r²SCAN+rVV10 run on K3YAc2S6 in #12 finished: ΔE(VB1–VB2) = 0.00 eV
hybrid DFT (HSE06) run on TiVMoO6 in #102 finished: largest sphere-integrated V moment magnitude = 1.49 Bohr magnetons, largest sphere-integrated Mo moment magnitude = 0.55 Bohr magnetons